DFT results

With DFT-PBEsol, we obtain for TiNb2Sb (Ama2, #40) an incompressibility of 167 GPa. With PET-OMat-S (machine-learned potential), we obtain for Ca6TiS8 (Fm-3m, #225) an incompressibility of 52 GPa. With DFT-PBEsol, we obtain for CrMn2Ru (Fm-3m, #225) (remark: doubtful) an incompressibility of 170 GPa. Calculations on BeSnPAs (I212121, #24) with PET-OMAD-S (machine-learned potential) yield an incompressibility of 68 GPa. Calculations on Ga4AlAs4N (P1, #1) with PET-OMat-S+D3(BJ) (machine-learned potential) yield an incompressibility of 81 GPa. Calculations on Bi4As2S3 (P-3m1, #164) with PET-MAD-S 1.6+D3(BJ) (machine-learned potential) yield an incompressibility of 45 GPa. With DFT-PBEsol, we obtain for Rh5Co (P4/mmm, #123) an incompressibility of 278 GPa. Calculations on InAl2P2As (P3m1, #156) with DFT-PBEsol yield an incompressibility of 74 GPa. With PET-OMAD-S (machine-learned potential), we obtain for TaNb (Cmmm) an incompressibility of 161 GPa. Calculations on Ga5As3Se3 (Pmm2, #25) with DFT-PBEsol yield an incompressibility of 47 GPa. With HSEsol, we obtain for Ba2SnGe (Amm2, #38) an incompressibility of 34 GPa. Calculations on Hf4Ta3WSi4 (I-42m, #121) with PET-OMat-S (machine-learned potential) yield an incompressibility of 167 GPa. Calculations on Ca5AsP7 (Cm, #8) with PET-OMAD-S+D3(BJ) (machine-learned potential) yield an incompressibility of 60 GPa. Calculations on Ta3TiV2C6 (P4mm) with DFT-PBEsol yield an incompressibility of 320 GPa. With PET-OMat-S (machine-learned potential), we obtain for Ba2NiSeO6 (Fm-3m, #225) (remark: not the ground state) an incompressibility of 124 GPa. With HISS+SOC, we obtain for Rb2Ca2SbBi (P4mm, #99) an incompressibility of 18 GPa. With DFT-PBEsol, we obtain for V2Tl (I4/mmm, #139) an incompressibility of 145 GPa. With DFT-PBEsol, we obtain for Al3ZnP2 (C2/m, #12) an incompressibility of 80 GPa. Calculations on RuRh3 (Pmmm, #47) with DFT-r2SCAN yield an incompressibility of 297 GPa. With DFT-HSE06, we obtain for TaNbWZn (I4/mmm, #139) an incompressibility of 196 GPa. With DFT-PBEsol, we obtain for Sr2CuIn3 (Cm) an incompressibility of 44 GPa. With DFT-PBEsol, we obtain for ScNiAl (P63/mmc, #194) an incompressibility of 108 GPa. With PET-OMAD-S (machine-learned potential), we obtain for Ga2AsSb (R-3m, #166) an incompressibility of 65 GPa. With MACE-MPA-0 (machine-learned potential), we obtain for CaAgSbO4 (I-4, #82) (remark: doubtful: it relaxed to a cell whose proportions differ from the given one's by over 8%) an incompressibility of 40 GPa.